Calculated properties

HSE06 run on HfZr2Pd4P4 (Pm) finished: calculated E_g = 0.00 eV